Computed values

Q: What does r²SCAN+rVV10 give for amorphous Si80B20 oxynitride with 50% N (remark: a learned potential made the glass)?
A: The dielectric constant (electronic part) is 3.02 and the relative permittivity εr (static) is 5.69.